DFT results

Tl2La2PaS6 in #12 | HSE06 | calculated minimum direct energy gap 2.13 eV
TbCd3 in #63 | r2SCAN | PDOS(EF) of terbium 5d orbitals per eV per atom of Tb 1.08 | PDOS(EF) of cadmium 4d orbitals per eV per atom of Cd 0.010
Hf4TaRu5 in #123 | r2SCAN | imaginary part of the dielectric constant due to interband transitions at 3 eV 19 | imaginary part of the dielectric constant due to interband transitions at 5 eV 14
orthorhombic GeS in Pnma | r²SCAN+rVV10 | electric field gradient Vzz at Ge -9.06 ×10²¹ V/m² | asymmetry parameter η of the Ge EFG tensor 0.28 | Ge quadrupolar coupling magnitude 43.0 MHz | highest ν_NQR(Ge) 7.11 MHz | electric field gradient Vzz at S -6.31 ×10²¹ V/m² | asymmetry parameter η of the S EFG tensor 0.06
K2U2PuTe6 in #12 | r²SCAN+rVV10 | magnetic moment per atom 0.9 Bohr magnetons per atom
La2MgCo5B2 in P4/mbm | r2SCAN | average La Bader charge 1.14 e | average Mg Bader charge 1.51 e | average Co Bader charge -0.52 e | average B Bader charge -0.60 e
CaAg2Au in #63 | r2SCAN | PDOS(EF) of calcium 3d orbitals per eV per atom of Ca 0.31 | PDOS(EF) of silver 4d orbitals per eV per atom of Ag 0.031 | PDOS(EF) of gold 5d orbitals per eV per atom of Au 0.049
Tl3USe4 in P2/c | r²SCAN+rVV10 | average Tl Bader charge 0.56 e | average U Bader charge 1.96 e | average Se Bader charge -0.91 e
Mg2CdCl6 in #12 | r²SCAN+rVV10 | effective mass of holes at 19° to the a-axis 1.5 m₀ | mh at 19° to the (001) plane normal 2.9 m₀ | hole eff. mass (b direction) 4.6 m₀
HfMnRu2 in #225 | r2SCAN | plasma frequency ωp 3.44 eV | √⟨v_F²⟩ 3.37 ×10⁵ m/s | product of electrical resistivity ρ and carrier mean free path λ 15.0 ×10⁻¹⁶ Ω m²
Ni2AgGa in #123 | r2SCAN | reflectance at 450 nm 47 % | reflectance at 550 nm 56 % | reflectance at 633 nm 60 % | reflectance at 650 nm 62 %
Y4Ru3Ag in #123 | r2SCAN | σ_abs/V for a small spherical nanoparticle in water at λ = 400–700 nm 21 μm²/μm³ | σ_abs/V for a small spherical nanoparticle in water at λ = 700–1350 nm 7.1 μm²/μm³